At the scalar-relativistic r2SCAN level, an isolated neutral F–Fe atom pair (lowest-lying electronic state obtained) shows a splitting between the two lowest-energy electron configurations found (R = 0.6 Å) of 0.98 eV, a splitting between the two lowest-energy electron configurations found (R = 0.7 Å) of 0.94 eV, a splitting between the two lowest-energy electron configurations found (R = 0.8 Å) of 0.74 eV, a splitting between the two lowest-energy electron configurations found (R = 0.9 Å) of 0.49 eV, a splitting between the two lowest-energy electron configurations found (R = 1 Å) of 0.39 eV and a splitting between the two lowest-energy electron configurations found (R = 1.1 Å) of 0.50 eV.